Formula & Symmetry & System & Theory & Remark & E$_{vac}$ − E$_{VBM}$ [eV] & measured \\
\hline
ordered Ga$_{0.6}$Al$_{0.4}$As (11-20) surface & R3m & 6.1 Å slab & DFT (PBE) & - & 5.16 & - \\
MgCd$_{2}$S$_{3}$ (1 0 0) surface & Pmn2$_{1}$ & 6.1 Å slab & WC & - & 6.01 & - \\
YScN$_{2}$ (1 1 0) surface & P4/mmm & 14.2 Å slab & WC & - & 3.00 & - \\
rock-salt magnesia (1 1 0) surface & - & 10.5 Å slab & PBE+D3(BJ) & - & 4.65 & MgO (Fm-3m): ionisation energy 6.7 eV (MIES) \\
zinc-blende CdS & F-43m & (110) surface, 6.2 Å film & WC & - & 5.92 & CdS (phase not stated): ionisation energy 6.7 eV (single crystal, (110) face, 1x1 surface) \\
TlBiS$_{2}$ (thallium bismuth disulfide) & R-3m & (11-20) facet, 4.1 Å slab & DFT (PBE) & - & 4.93 & - \\
NaSbO$_{2}$ (sodium metaantimonite) & C2/c & (0 0 1) facet, 8.7 Å slab & SCAN & - & 4.80 & - \\
Al$_{2}$Si$_{2}$O$_{7}$ & - & slab model of the (001) surface, film thickness ~9 Å, plane indexed on the ordered lattice & DFT (PBEsol) & - & 6.96 & - \\
CSi$_{2}$ (1 0 0) surface & Imm2 & 6.4 Å slab & DFT (PBE) & - & 5.18 & - \\
AlN (aluminium nitride) & - & slab model of the (10-10) surface, slab thickness of about 14 Å & DFT (PBE) & - & 5.62 & - \\
ordered Hf$_{0.5}$Zr$_{0.5}$S$_{2}$ & P2/m & 2D sheet, 2-layer stack & DFT-LDA & - & 6.50 & - \\
CdMgSSe & R3m & (11-20) surface, 8.4 Å film & DFT (PBE) & - & 6.17 & - \\
MoSSe & P-3m1 & sheet, 3 layers & vdW-DF-cx & doubtful & 4.74 & - \\
MgZn$_{2}$S$_{3}$ (0 1 0) surface & Cc & 17.2 Å slab & HSE06@PBE & - & 6.84 & - \\
rutile SnO2 & P42/mnm & (100) surface, 4.8 Å film & HSEsol & - & 9.28 & SnO2 (P42/mnm): ionisation energy 7.9 eV \\
Ga$_{3}$PAsSb (11-20) surface & P3m1 & 6.1 Å slab & r2SCAN meta-GGA & - & 5.18 & - \\
InAl$_{2}$PAs$_{2}$ (1 0 0) surface & Imm2 & 4.1 Å slab & DFT (PBE) & - & 5.54 & - \\
monoclinic ZrO2 & P21/c & (001) surface, 5.2 Å film & DFT (PBEsol) & - & 7.13 & - \\
AlB$_{2}$N$_{3}$ (1 0 0) surface & Imm2 & 4.1 Å slab & HSEsol & - & 6.40 & - \\
GeSb$_{2}$Se$_{2}$Te$_{2}$ & - & neutral vacancy on the Se sublattice (next to 3 Sb) in a sheet, 28-site supercell & optB88-vdW & doubtful & 5.99 & - \\
InGaAlP3 & Cm & (010) surface, 4.0 Å film & HSE06@PBE & - & 6.16 & - \\
MgLa$_{2}$TiO$_{6}$ (0 1 0) surface & P2$_{1}$/c & 11.3 Å slab & DFT (PBE) & - & 5.68 & - \\
BaHfO2 & R3m & (11-20) surface, 5.6 Å film & DFT (PBE) & - & 2.22 & - \\
In$_{3}$AlGa$_{2}$P$_{3}$As$_{3}$ (10-10) surface & P31m & 6.2 Å slab & DFT (PBEsol) & - & 5.35 & - \\